PBEsol gives Zr₃Si₄C₇ (R3m, rhombohedral) a cell volume per atom of 13 Å³ per atom.
r2SCAN+rVV10 predicts that In₂ZrCl₆ (P3̄1m, trigonal) (at 3 GPa) has a cell volume per atom of 27 Å³ per atom.